Simulation summary

Crystal  Symmetry  Case  Method  Remark  Surface energy [J/m2]  measured
rock-salt rubidium chloride(001) surface  Fm-3m  6.5 Å thick film  GGA-PBE  doubtful: it includes the strain energy of another functional's geometry  0.10  -
rhombohedral InGaPSb(11-20) surface  R3m  4.2 Å thick film  optB88-vdW  doubtful: it includes the strain energy of another functional's geometry  0.38  -
calcia(001) surface  -  11.9 Å thick film  SevenNet-0 (machine-learned potential)  -  0.60  CaO (Fm-3m): mean surface energy 1.3 J/m²
tetragonal Y2Sc3N5(110) surface  I4/mmm  7.0 Å thick film  r²SCAN  doubtful: it includes the strain energy of another functional's geometry  1.10  -
trigonal Ta2NbC3(10-10) surface  P-3m1  10.9 Å thick film  PET-OMat-S (machine-learned potential)  -  3.04  -
trigonal palladium ditelluride(10-10) surface  P-3m1  10.6 Å thick film  LDA  doubtful: it includes the strain energy of another functional's geometry  0.72  -
monoclinic ordered Ta0.4Nb0.6N(100) surface  C2  5.2 Å thick film  PET-OMat-S (machine-learned potential)  -  2.76  -
SnGeO4  P-421m  (100) surface, 4.6 Å film  rigid-ion Morse (force field)  -  1.99  -